PW6B95-D3(BJ)//ωB97X-D3(BJ) predicts that the gas-phase silylation Rh(EtCp)(cod) + SiH4 → Rh(SiH3)(cod) + EtCpH (EtCpH: 1-ethylcyclopentadiene, cod: 1,5-cyclooctadiene) (remark: not checked against measurements) has a reaction enthalpy at 298 K of 172.2 kJ/mol.
transition-state theory with Eckart tunneling on r²SCAN-D4//ωB97X-D3(BJ) predicts that the oxidative addition reaction CoCl2 + CH3OH → CoH(CH3O)Cl2 in the gas phase (remark: the same calculation in ωB97M-V missed its lab check on rates; needs a change of spin, so may be far slower; may be far slower at low pressure; a path in another spin may be far faster) has a log10 of the rate constant in cm³ molecule⁻¹ s⁻¹ (100 °C, doublet path, high-pressure limit) of -35.2, a log10 of the rate constant in cm³ molecule⁻¹ s⁻¹ (200 °C, doublet path, high-pressure limit) of -30.6, a log10 of the rate constant in cm³ molecule⁻¹ s⁻¹ (300 °C, doublet path, high-pressure limit) of -27.5 and a log10 of the rate constant in cm³ molecule⁻¹ s⁻¹ (400 °C, doublet path, high-pressure limit) of -25.3.
r²SCAN+rVV10 predicts that the band of the bend of CH bonded to two C and Ir (mixed with the C-C stretch of CH bonded to two C and Ir; bend of CH bonded to two C and Pt; the 4th highest in wavenumber of 6 such; one mode per cell) at the reacting site after the step Pt(MeCp)Me3 → Pt(MeCp)Me2* + Me* on pristine Ir(111) (1.0 nm² cell) (remark: other bonds also changed, which the equation doesn't show; the product may have lower forms) has a share of the named motion in the band of 44 %.
G0W0@ωB97X-D3(BJ)//ωB97X-D3(BJ) gives gaseous CFI3 (name: fluorotriiodomethane) a binding energy of occupied level 1 (counted from the highest, with levels of like energy grouped) of 9.4 eV, a binding energy of occupied level 2 (counted from the highest, with levels of like energy grouped) of 9.8 eV, a binding energy of occupied level 3 (counted from the highest, with levels of like energy grouped) of 10.6 eV, a binding energy of occupied level 4 (counted from the highest, with levels of like energy grouped) of 11.0 eV, a binding energy of occupied level 5 (counted from the highest, with levels of like energy grouped) of 12.7 eV and a binding energy of occupied level 6 (counted from the highest, with levels of like energy grouped) of 16.5 eV.
PBEsol ΔSCF on HSE06 geometries predicts that an O atom (bonded to 2 Si at 1.60 to 1.61 Å with an angle of 142°; 3.5 Å from the defect's centre; 4.2 Å into the amorphous Si4O5N2 from the other interface) at an N dangling bond (backed by two Si) with O in place of the N (charge 0; 3.6 Å into the amorphous Si4O5N2 from the interface) in a stack of Si4O5N2/Si(001) (remark: atoms' shifts narrowly missed their lab check; one small model of the interface) has a core-level O 1s binding-energy shift (relative to the mean line inside the amorphous Si4O5N2 without the defect) of -0.18 eV, an initial-state part of the O 1s shift (relative to the mean line inside the amorphous Si4O5N2 without the defect) of -0.25 eV and a final-state (screening) part of the O 1s shift (relative to the mean line inside the amorphous Si4O5N2 without the defect) of 0.07 eV.
DFT (LDA) gives La,Ta-codoped polar orthorhombic HfO2 (Pca2₁) with 6.25% La and 6.25% Ta on the cation sites ((001) film at 0% biaxial strain, one quasi-random Hf28La2Ta2O64 cell, uniform polarization reversal with oxygen crossing the cation planes, through Pbcm) (remark: not checked against measurements) a switching barrier of 152.4 meV per formula unit, an energy of the reversed state relative to the start, with the dopants left in place of 0.0 meV per formula unit and a spontaneous polarization (half the charge switched along c) of 68.4 μC/cm².
PBEsol on rescaled r²SCAN geometries predicts that a freestanding [0001]-oriented nanowire, 0.62 nm in diameter, of trigonal Pt2Al3 (P-3m1) (10 atoms per repeat, as Al6Pt4) has a calculated band gap of 0.17 eV.
r²SCAN with HSE06 band edges predicts that Mg at the Ga position (Mg_Ga) in cubic Ga3AlP4 (P-43m) (an ordered alloy, in the growth that favours it most, with chemical potentials relative to the elements of -1.25 eV for Mg and -0.86 eV for Ga) (remark: not checked against measurements) has a formation energy with Fermi level at valence band top (charge -1) of 1.65 eV and a formation energy with Fermi level in mid gap of 0.51 eV.
DFT (r2SCAN) gives an In atom (bonded to 6 O at 2.11 to 2.47 Å) in a-InGaZnO (In:Ga:Zn = 3:1:1) (defect-free, quenched sample 6) (remark: such values missed their lab check, which had only other elements; a learned potential made the glass; the sign means little, as η is near 1) a quadrupole coupling C_Q of ¹¹⁵In of 172 MHz and a field-gradient asymmetry η of 0.91.
r²SCAN+rVV10//rev-vdW-DF2 predicts that the reaction Ni(iPr-amd)2* + H* → Ni(iPr-amd)* + HiPr-amd* on Al-terminated Ni2Al3(10-11) (HiPr-amd: N,N'-diisopropylacetamidine, iPr-amd: N,N'-diisopropylacetamidinate) (remark: this method puts whole depositions too far uphill) has a reaction energy (each species adsorbed separately) of -0.71 eV.
LAK on r²SCAN geometries gives an O atom (bonded to 1 In, 1 Ga and 1 Zn; 3.31 Å from the defect) at an O vacancy holding one H (charge -1; as H on metal; the missing O was bonded to 1 In, 1 Ga and 1 Zn; nearest metals Zn at 1.7 Å, In at 1.9 Å, Ga at 2.3 Å, Ga at 2.6 Å and Ga at 3.1 Å) in a-InGaZnO4 (remark: such values missed their lab check; a learned potential made the glass; it may ionize in a larger cell; metals trap two of the electrons, and in HSE06 such forms are almost never as stable as charge +1) a quadrupole coupling C_Q of ¹⁷O of 4.29 MHz.
DFT (r2SCAN) gives interstitial H in cubic BAs (F-43m) (charge +1, Cs symmetry, atom: the defect's H, with 1 B and 1 As as neighbours) a single-atom (Einstein) wavenumber (stiffest axis, with all other atoms held) of 2292 cm-1 and a single-atom (Einstein) wavenumber (middle axis, with all other atoms held) of 754 cm-1.
rev-vdW-DF2 predicts that chemisorbed Cl on stepped Ru(10-15) (1.0 Cl atoms/nm², most stable site) has a largest displacement of a host atom of 0.06 Å and a strain energy of the host lattice of 0.05 eV.
DFT (r2SCAN) gives an In atom (bonded to 5 O at 2.11 to 2.24 Å) in amorphous In-Ga oxide (In:Ga = 2:1) (defect-free, quenched sample 3) (remark: such values missed their lab check, which had only other elements; a learned potential made the glass) a quadrupole coupling C_Q of ¹¹⁵In of 131 MHz and a field-gradient asymmetry η of 0.66.
HSE06 on r²SCAN geometries gives an In atom (with a share of the trapped electrons; neighbours O at 2.14, 2.15, 2.18 and 2.19 Å; nearest metal Ga at 2.68 Å; 1.75 Å from the defect) at an O vacancy (charge 0; the missing O was bonded to 1 In and 2 Ga; nearest metals Ga at 1.6 Å, In at 1.7 Å, Ga at 2.2 Å, Zn at 2.9 Å and In at 3.1 Å) in a-InGaZnO (In:Ga:Zn = 2:3:1) (remark: such values missed their lab check, which had only other elements; a learned potential made the glass) a quadrupole coupling C_Q of ¹¹⁵In of 227 MHz and a field-gradient asymmetry η of 0.78.
RPBE//r²SCAN+rVV10 gives the reaction B(C2H5)3(g) → B(C2H5)2* + C2H5* (dissociative adsorption; B(C2H5)2 goes to the N atom and C2H5 to the Al atom) at two bonded surface atoms (bare Al and bare N) on bare AlN (10-10) surface (1.23 nm² cell) (remark: r2SCAN+rVV10 missed its lab check on barriers) an activation barrier (from the adsorbed state) of 0.00 eV, a transition-state energy (relative to the separated reactants) of -0.16 eV and a reverse barrier of 0.43 eV.
r²SCAN+rVV10 gives Si2Cl6 adsorbed on bare monoclinic HfO2(001) (coverage 0.95 per nm², intact) (remark: the surface is metastable, as it has a lower form; at best metastable, as a reacted form is lower in r2SCAN+rVV10) a net Bader charge on the adsorbate of 0.18 e and a vacuum level shift on adsorption of 0.58 eV.
HSE06+D3(BJ) gives interstitial hydrogen near the interface between amorphous Al2O3 and monolayer MoS2 (0.4 Å into the monolayer MoS2 from interface 2, bonded to 1 S at charge +1, bonded to 1 S at charge -1) (remark: one site in one model; this method missed its lab check) an isotropic Mo-95 hyperfine coupling of the atom with the most spin (charge state 0) of 43.5 MHz.
hybrid DFT (HSE06) predicts that an Al vacancy near the interface of Al0.5Ga0.5N strained in-plane to the GaN(0001) lattice (4.1 Å into the Al0.5Ga0.5N from interface 1, the Ga face, (0001), of GaN against Al0.5Ga0.5N, at a site bonded to 4 N, Fermi level at the VBM of GaN, against fcc Al) (remark: one site in one model; a broken-symmetry spin state; a hybrid's energy for a metal is a doubtful reference; not checked against measurements) has a formation energy (charge +1) of 8.96 eV.
ωB97M-V/SMD//B3LYP-D4 with no outer waters gives [Cu(C10H13N2O8)(H2O)]²⁻(aq) (distorted tetrahedral, singlet, ligand bound by 1 amine N and 2 carboxyl O, protonated at amine N; ligand, in any protonation state: ethylenediaminetetraacetate) an intrinsic atomic orbital charge on Cu of 0.73 e, an intrinsic atomic orbital charge on the ethylenediaminetetraacetate ligand of -2.66 e, an intrinsic atomic orbital charge on the water ligand of -0.08 e and an intrinsic atomic orbital charge on the most positive H of 0.385 e.
HSE06-D3(BJ)//r²SCAN+rVV10 with a CCSD(T) cluster correction predicts that the etch step (*N)SiCl3 + HCl(g) → *NH + SiCl4(g) (HCl breaking the last Si-N back bond; once the site has reacted with 2 HCl) on β-Si3N4(0001) surface with 6.0 Cl atoms and 6.0 NH groups per nm² (1.50 nm² cell) (remark: r2SCAN+rVV10 missed its lab check on barriers; includes the strain of a crowded layer) has an activation barrier (from the adsorbed state) of 1.52 eV, a transition-state energy (relative to the separated reactants) of 1.35 eV, a reverse barrier (from the adsorbed products) of 2.73 eV and an overall barrier (largest rise from any state to a later one, desorption included) of 1.52 eV.
BEEF-vdW on rev-vdW-DF2 geometries predicts that an ordered monolayer of the phosphonic acid C18H39O3P (R-PO(OH)2 → RPO3H* + H*, R = octadecyl, H* on a surface anion) on unfunctionalized RuO2(110) (5.1 molecules per nm², 2 per cell) (remark: not checked against measurements; r2SCAN+rVV10's magnetism here may be an artefact; not every molecule is bonded to the surface; protons moved, so the layer isn't quite the equation's product; without spin, though the layer may be magnetic) has a reaction energy per molecule (from the uncoated surface and the gas, negative if favourable) of -3.04 eV.
PBEsol ΔSCF on r²SCAN+rVV10 geometries predicts that a surface O atom (bonded to 3 Zr, and to Zr of the adsorbate; 0.8 Å below the adsorbate-free surface's top heavy atom) beside intact adsorbed Zr(NEtMe)4 on hydroxylated monoclinic ZrO2(-111), with 4.5 bridging OH per nm² (coverage 0.75 per nm²) (remark: its lab check passed, but had no case like this; a bond of the surface opens) has a core-level O 1s binding energy (from the vacuum level of the adsorbate-free surface, calibrated to one measured line) of 534.71 eV and a core-level O 1s binding-energy shift (relative to the substrate's own line) of -0.12 eV.
hybrid DFT (HSE06) predicts that V_O with NH added, near the amorphous HfO2/amorphous In2O3 interface (0.6 Å into the amorphous In2O3 from interface 1) (remark: one site in one model; the passivant doesn't stay bonded at the defect; the defect moves or rebonds away from this site; includes a wider rearrangement of the stack; this method missed its lab check) has a transition level above valence band of amorphous In2O3 (+6/+5) of 1.02 eV.
PBEsol on r²SCAN+rVV10 geometries gives a shorted capacitor of polar (Pca21) Hf0.5Zr0.5O2 (001) between RuAl(110) electrodes (8 cation planes thick, ordered alloy, CsCl-type RuAl strained to fit the film, abrupt single-domain model, polarization counted from cubic fluorite, with 1/2 O added for each outermost cation at its top interface, at the top electrode) (remark: the same calculation in r2SCAN+rVV10 missed its lab check; includes any change in the interface's bonding) a change in the electron barrier on polarization switching (pointing away from the electrode minus toward it) of -0.03 eV.
rev-vdW-DF2 gives Bi_6/GaAs(110) (clean surface) (lowest form found, unreacted with the surface) (remark: the same calculation in r2SCAN+rVV10 missed its lab check) a binding energy per atom against isolated adatoms (positive if bound) of 0.75 eV, an energy to detach one atom as an isolated adatom of 1.14 eV, a binding energy per atom against free atoms (positive if bound) of 2.79 eV, an energy to split into adsorbed clusters of 4 and 2 atoms of 0.91 eV and an energy to split into adsorbed clusters of 3 and 3 atoms of 1.84 eV.
LAK on r²SCAN geometries gives a Ga atom (bonded to 5 O; 3.24 Å from the defect) at interstitial H (charge -1; as H on metal; nearest metals Ga at 1.5 Å, Ga at 2.5 Å, Ga at 2.8 Å, Ga at 3.0 Å and Ga at 3.2 Å) in a-Ga2O3 (remark: such values missed their lab check; a learned potential made the glass; usually not the lowest form at this charge; includes a lasting rearrangement of the glass) a quadrupole coupling C_Q of ⁷¹Ga of -19.0 MHz.
r²SCAN+rVV10 gives the band of the torsion of OH bonded to Hf (one mode per cell) at the reacting site before the step Hf-O-H* + TiCl4 → Hf-O-TiCl3* + HCl (earlier: HfCl4 binds at O-H and loses Cl as HCl, then H2O replaces the grafted group's Cl with OH, releasing HCl (three times)) on alpha-cristobalite SiO2 (101) surface carrying 4.9 × 10¹⁴ single silanols/cm² (1.6 nm² cell) (remark: such values missed their lab check in r2SCAN+rVV10; less sure, as it couples to atoms that were held) a harmonic wavenumber of 429 cm-1 and a harmonic wavenumber with D in place of H of 327 cm-1.
LAK + Landauer transport gives Ni replacing Si at the (131) twin boundary of C54-type TiSi2 (1.37 solute atoms per nm², with a the shortest axis and c the longest) (remark: the same calculation in r2SCAN missed its lab check on pure metals' clean boundaries; may not be converged) a specific resistance added to the clean boundary's of -0.080 fΩ m², a specific resistance of 1.83 fΩ m², a mean electron reflection probability of 53.4 % and a Landauer conductance per area of 0.2927 ×10¹⁵ S/m².
DFT (r2SCAN) predicts that an O vacancy with 2 N in place of 2 O beside it near the interface of amorphous Al2O3 on ZnO(11-20) (0.5 Å into the amorphous Al2O3 from interface 1) (remark: one site in one model; shallow levels aren't counted) has a stable charge with the Fermi level at the VBM of ZnO of 1 e and a stable charge with the Fermi level at the CBM of ZnO of 0.00 e.
harmonic transition-state theory on r²SCAN+rVV10//rev-vdW-DF2 predicts that loss of the CH3N(CH3)CH2CHN(CH3)CH3 ligand from Ni(CH3N(CH3)CH2CHN(CH3)CH3)* to the Ni(111) surface, leaving Ni* (remark: the same calculation in rev-vdW-DF2 missed its lab check on barriers) has a log10 of the forward rate constant in s⁻¹ (200 °C) of 3.5, a log10 of the forward rate constant in s⁻¹ (300 °C) of 4.8, a log10 of the forward rate constant in s⁻¹ (400 °C) of 5.8 and a log10 of the backward rate constant in s⁻¹ (300 °C, per site at unit coverages) of 7.1.
rev-vdW-DF2//r²SCAN+rVV10 predicts that the etch step (*Ge)(*GeF)2GeF + NH3(g) → (*Ge)(*GeF)2Ge(NH2) + HF(g) (NH3 replacing F) on Ge(110) with one F on each top Ge atom (1.36 nm² cell) (remark: r2SCAN+rVV10 missed its lab check on barriers) has an activation barrier (from the adsorbed state) of 0.67 eV, a transition-state energy (relative to the separated reactants) of -0.25 eV, a reverse barrier (from an intermediate) of 0.21 eV and an overall barrier (largest rise from any state to a later one, desorption included) of 1.07 eV.